First-principles data

## GePb4C [P3m1]
PET-OMAD-S (machine-learned potential) results
V/N: 27 Å³/atom

## Sn3Si [P3m1]
PBE+D3 results
E_form: 0.1 eV/atom

## ZrSiN2O [Cc]
SevenNet-0+D3(BJ) (machine-learned potential) results
GH: 40.39 GPa
Young's modulus (Voigt–Reuss–Hill average): 108.6 GPa
Voigt-Reuss-Hill Poisson ratio ν_VRH: 0.344
polycrystalline P-wave velocity: 7.001 km/s
polycrystalline transverse sound velocity: 3.414 km/s
θD from elastic constants: 456.5 K

## Cs4MnAs2Cl12 [R-3m], -0.75% uniaxial strain parallel to [1-100]
PET-OMat-S+D3(BJ) (machine-learned potential) results
strain energy per atom: 0.133 meV atom⁻¹
longitudinal stress in uniaxial tension (+) or compression (−): -0.199 GPa

## AlPd6Au [P4/mmm]
SevenNet-0 (machine-learned potential) results
lowest Γ-point phonon frequency excluding acoustic modes (imaginary reported as negative): 73.58 cm^-1

## InGa2AlP4 [Amm2]
DFT (PBEsol) results
lattice parameter a: 3.926 Å
lattice parameter b: 7.848 Å
unit-cell parameter c: 11.14 Å
density: 3.921 g/cm^3
mean nearest-neighbour (NN) spacing: 2.379 Å
shortest Al nearest-neighbour distance: 2.378 Å

## MoOs2Al [Fm-3m]
r²SCAN+rVV10 results
C44: 155.2 GPa
Voigt-Reuss-Hill Poisson ratio ν_VRH: 0.311
polycrystalline P-wave velocity: 5.703 km/s
polycrystalline transverse sound velocity: 2.989 km/s
θD from elastic constants: 411.1 K

## Ba2NiAlF9 [P21]
PBE+U results
magnetization M: 0.2 Bohr magnetons per atom

## LiGaSSe [P3m1], (0001)-plane biaxial strain: +2%, cell clamped out of plane
DFT-LDA results
density of states N(E) averaged over approximately EF ± 0.2 eV: 0.192 states/eV per atom
strain energy per atom: 4.085 meV atom⁻¹
avg. in-plane stress (+ = tension): 1.559 GPa

## Si6C5Ge [Cm], +1.6% uniaxial strain parallel to [001]
DFT (PBEsol) results
largest C–ligand distance in the first coordination shell: 2.030 Å
mean strain normal to the load axis: -0.447 %

## SnSi2C3 [Imm2]
PET-OMAD-S (machine-learned potential) results
remark: without LO-TO splitting
top zone-centre optical mode: 873 cm^-1

## YSmCuO4 [I4mm], with the lattice vectors of LaSmCuO4
DFT (PBE) results
theoretical bandgap: 0.0 eV